the reaction SiOC(CH3)(CHC(CH3)(O))* → acac* + Si* on Ru(0001) (acac: acetylacetonate) was studied in rev-vdW-DF2, where its O-Si distance in the transition state (breaking bond) equals 2.77 Å, its magnitude of the transition state's imaginary frequency (rigid slab) equals 78 cm-1, its net Bader charge on the adsorbate in the transition state equals -0.47 e and its zero-point correction to the forward barrier equals -0.03 eV.

Within rev-vdW-DF2, the surface reaction SiI2OCH3_ads → CH3O_ads + SiI2_ads on TaSi2(10-12), Si termination is found to have a O-Si distance in the transition state (breaking bond) of 2.78 Å, a magnitude of the transition state's imaginary frequency (rigid slab) of 10 cm-1, a net Bader charge on the adsorbate in the transition state of -0.93 e and a zero-point correction to the forward barrier of -0.02 eV.

Within rev-vdW-DF2, the reaction SiH2OH* → SiH2* + OH* on Si-terminated Mo3Si(110) is found to have a O-Si distance in the transition state (breaking bond) of 2.49 Å, a magnitude of the transition state's imaginary frequency (rigid slab) of 74 cm-1, a net Bader charge on the adsorbate in the transition state of -0.87 e and a zero-point correction to the forward barrier of -0.01 eV.

Within rev-vdW-DF2, acac loss from adsorbed SiH3OC(CH3)(CHC(CH3)(O)), giving acac* + SiH3*, on Co/Si-terminated CoSi(100) (acac: acetylacetonate) (remark: it probably has a faster way to split) is found to have a O-Si distance in the transition state (breaking bond) of 2.44 Å, a magnitude of the transition state's imaginary frequency (rigid slab) of 177 cm-1, a net Bader charge on the adsorbate in the transition state of -1.28 e and a zero-point correction to the forward barrier of -0.04 eV.

Within rev-vdW-DF2, SiO* → O* + Si* on the Si-terminated C54-TiSi2(111) surface is found to have a O-Si distance in the transition state (breaking bond) of 2.33 Å, a magnitude of the transition state's imaginary frequency (rigid slab) of 139 cm-1, a net Bader charge on the adsorbate in the transition state of -1.31 e and a zero-point correction to the forward barrier of -0.02 eV.

SiH3OCH(CH2N(CH3)2)(CH3)* → dmap* + SiH3* on Ni-terminated δ-Ni2Si(100) (b < a < c) (dmap: 1-dimethylamino-2-propoxide) was studied in rev-vdW-DF2 (remark: it probably has a faster way to split), where its O-Si distance in the transition state (breaking bond) equals 2.56 Å, its magnitude of the transition state's imaginary frequency (rigid slab) equals 124 cm-1, its net Bader charge on the adsorbate in the transition state equals -0.55 e and its zero-point correction to the forward barrier equals -0.06 eV.

Si–O bond scission in SiO* to give Si* and O* on Ni/Si-terminated NiSi(111) was studied in rev-vdW-DF2, where its O-Si distance in the transition state (breaking bond) equals 2.02 Å, its magnitude of the transition state's imaginary frequency (rigid slab) equals 179 cm-1, its net Bader charge on the adsorbate in the transition state equals -1.07 e and its zero-point correction to the forward barrier equals -0.05 eV.

SiHOC(CH3)(CHC(CH3)(O))* → SiH* + acac* on Co(0001) (acac: acetylacetonate) was studied in rev-vdW-DF2, where its O-Si distance in the transition state (breaking bond) equals 2.27 Å, its magnitude of the transition state's imaginary frequency (rigid slab) equals 85 cm-1, its net Bader charge on the adsorbate in the transition state equals -0.68 e and its zero-point correction to the forward barrier equals -0.02 eV.

SiIOH* → OH* + SiI* on hex. MoSi2(10-11) (Si-term.) was studied in rev-vdW-DF2, where its O-Si distance in the transition state (breaking bond) equals 2.25 Å, its magnitude of the transition state's imaginary frequency (rigid slab) equals 141 cm-1, its net Bader charge on the adsorbate in the transition state equals -0.67 e and its zero-point correction to the forward barrier equals -0.02 eV.

Within rev-vdW-DF2, SiO_ads → O_ads + Si_ads on the (111) surface of molybdenum is found to have a O-Si distance in the transition state (breaking bond) of 2.46 Å, a magnitude of the transition state's imaginary frequency (rigid slab) of 143 cm-1, a net Bader charge on the adsorbate in the transition state of -1.22 e and a zero-point correction to the forward barrier of -0.03 eV.

scission of chemisorbed SiH2OH into adsorbed SiH2 and adsorbed OH on CsCl-type RuSi(110) with Ru/Si termination was studied in rev-vdW-DF2 (remark: the saddle is mainly another motion than the bond's breaking), where its O-Si distance in the transition state (breaking bond) equals 3.05 Å, its magnitude of the transition state's imaginary frequency (rigid slab) equals 97 cm-1, its net Bader charge on the adsorbate in the transition state equals -0.55 e and its zero-point correction to the forward barrier equals -0.05 eV.